Simulation summary

* Al2Ti2GeO9 [C2/m]: DFT-HSE06 lattice parameter a 14.90 angstrom, cell parameter along the b axis 5.649 angstrom, lattice constant c 7.265 angstrom, lattice angle β of the conventional cell 111.4 deg